Simulation summary

Formula	Symmetry	System	Functional	Remark	Result
β-Si3N4(0001) with 6.0 × 10¹⁴ F/cm² and 6.0 × 10¹⁴ NH/cm²	-	etch step H(g) → H (on the site's own Si), with the surface's N-Si parted (the first reaction of H• near the Si-N back bond (to *NH) of (*N)2(*NH)SiF), 1.50 nm² supercell	r2SCAN+rVV10	not checked against measurements	adsorption energy of the pre-reaction complex (negative if exothermic) -0.10 eV; ΔE (separated reactants → product) 1.07 eV
CH3CHC/Rh(100)	-	-	r2SCAN+rVV10//rev-vdW-DF2	the same calculation in rev-vdW-DF2 missed its lab check	formation energy referenced to gas-phase CH4 and H2 1.98 eV
reaction Ir(hfac)(CO)2* → Ir(CO)2* + hfac* on Ir(111) precovered with 1.2 hfac per nm²	-	1.61 nm² cell, hfac: hexafluoroacetylacetonate	harmonic transition-state theory on RPBE//rev-vdW-DF2	the barrier may be too high, as the path starts above the reactants' lowest state; DFT didn't follow the whole path; may be too fast, as any rise to the separated fragments isn't counted	log10(kf/s⁻¹) at 200 °C -18.1; log10(kf/s⁻¹) at 300 °C -12.9; log10(kf/s⁻¹) at 400 °C -9.2; log10 of the reactive sticking probability at 300 °C, assuming no blocking by the layer -28.3
AlN(10-10), with one NH2 on each top Al and one H on each top N	-	N atom (in CH6AlN2; bonded to 2 H and N; accepting an H bond from N) of the adsorbed product of the step N-AlMe2* + N2H4 → N-AlMe(NHNH2)* + CH4 (earlier: AlMe3 monomer binds at N-H and loses Me as CH4), coverage 1.08 per nm²	r2SCAN on r2SCAN+rVV10 geometries	the product may have lower forms	atoms-in-molecules (AIM) charge on N in the ground state -0.81 e; Q_Bader of N (final state, incl. core-hole charge) -0.92 e; number of electrons gained by the adsorbate on core-hole formation from Bader analysis, which overestimates the charge transfer 0.14
amorphous In-Zn oxide (In:Zn = 2:1)	-	O atom (bonded to 3 In and 1 Zn; 3.66 Å from the defect) at an O vacancy holding two H (charge 0; as two H on metals; the missing O was bonded to 1 In and 2 Zn; nearest metals Zn at 2.0 Å, In at 2.1 Å, Zn at 2.3 Å, In at 3.4 Å and In at 3.4 Å)	LAK on r2SCAN geometries	such values missed their lab check; a learned potential made the glass	¹⁷O QCC (C_Q) 2.78 MHz
amorphous In-Ga-Zn-O (In:Ga:Zn = 3:2:1)	-	In atom (neighbours O at 2.08, 2.09, 2.14 and 2.15 Å; nearest metal Ga at 3.04 Å; 1.94 Å from the defect) at an O vacancy with one H 3.3 Å away (charge 0; as H on metal; the missing O was bonded to 1 Ga and 3 Zn; the metals nearest to the vacant site are Ga at 1.7 Å, In at 1.9 Å, Zn at 2.2 Å, Ga at 3.3 Å and In at 3.8 Å)	LAK on r2SCAN geometries	not checked against measurements; a learned potential made the glass; the isotropic part lacks core polarization; this form is never the stable one in HSE06	isotropic hyperfine parameter a for In-115 1499 MHz; smallest-magnitude eigenvalue of the In-115 hyperfine matrix 1436 MHz; principal ¹¹⁵In hyperfine coupling constant of intermediate magnitude 1439 MHz; largest-magnitude eigenvalue of the In-115 hyperfine matrix 1623 MHz
BN	F-43m	vacancy of N next to interstitial H, charge +1, spin 1/2, about C3v symmetry, nucleus: N with 4 B at 1.54 to 1.56 Å, 2.21 Å from the atom with the most spin, mean of 3 alike	DD-PBE0 on HSE06 geometries	-	isotropic ¹⁴N hfcc 4.14 MHz; axial part b of the ¹⁴N hyperfine interaction (A∥ = a_iso + 2b) 0.97 MHz; atomic spin population (Voronoi partitioning) 0.012 electrons
AlInP2	No. 115	Cr at an interstitial site	r2SCAN with HSE06 band edges	a lower state may be missing; a charge may not be stable; a further charge may be stable	highest stable charge state 2 e
diamond(111), with one H on each top C atom, after replacing 18.3 H per nm² by F	-	surface unit cell of 0.88 nm²	HSE06//r2SCAN+rVV10	r2SCAN+rVV10 missed its lab check on level shifts	highest occupied state of the slab's upper half relative to the vacuum level -8.87 eV
wurtzite GaN	P63mc	Mn on Ga's site next to Sn on Ga's site, net spin 3 μB at charge +2 and 4 μB at charge +1	HSE06	the pair isn't bound at some charges; such values missed their lab check	emission linewidth at 0 K for electron capture by the +2 charge state 0.48 eV
Si3Ge in the P-4m2 structure with 3.12% substitution of Ge by Tl (3.8×10²⁰ cm⁻³)	-	periodically doped ordered alloy, neutral impurities, r2SCAN cell parameters from before doping, excluding SOC	HSE06 on r2SCAN geometries	this method missed its lab check; the mass is rough, as the band is strongly mixed	optical m* for p-type carriers 0.360 m₀; bare plasma frequency ωp 1.20 eV
gaseous Ni(EtCp)(CH3)	-	-	ωB97M-V//ωB97X-D3(BJ)	the singlet is spin-contaminated, so the true gap may be twice this	singlet–triplet energy difference (singlet minus triplet) 39.2 kJ/mol
amorphous InGaZnO4 with 6.9 OH per nm²	-	band of the Mo-Cl stretch of Cl bonded to Mo (mixed with the In-O stretch of OH bonded to Ga and In; one mode per cell) at the reacting site before the step O-H* + O-MoO2Cl* → (O)2MoO2* + HCl (earlier: MoO2Cl2 binds at O-H and loses Cl as HCl), 1.2 nm² cell	PBEsol	such values missed their lab check in r2SCAN+rVV10; one small patch, and a learned potential made the glass; less sure, as it couples to atoms that were held	harmonic vibrational wavenumber ν̃ 397 cm-1
CHOH adsorbed on Ru(0001) precovered with 5.9 Cl per nm²	-	1.02 nm² cell	rev-vdW-DF2	this method missed its lab check on clean surfaces; an adsorbed state may be short-lived	ΔE_form with CH4, H2O and H2 gases as the energy reference 1.42 eV; adsorption energy penalty vs. the clean surface (positive = weaker binding) 0.28 eV
clean Co(0001) surface	-	Cl atom (bonded to Ti, and to Co of the surface; one of 2 alike) of intact adsorbed TiCl4, surface concentration Γ = 1.19 nm⁻²	PBEsol ΔSCF on r2SCAN+rVV10 geometries	not checked against measurements	BE(Cl 2p3/2) + Φ(adsorbate-free surface) − BE(Cl 2p3/2, Cl bonded to Ti in TiCl4 gas) -2.51 eV
clean h-La2O3(0001) surface	-	ordered monolayer of the amine C8H19N (R-NH2 → RNH2*, R = octyl), Γ = 4.99 molecules nm⁻², 2/cell	optB88-vdW on rev-vdW-DF2 geometries	this kind of calculation missed its lab check; such changes were mostly too negative	vacuum level shift ΔE_vac on coating, excluding band bending -1.42 eV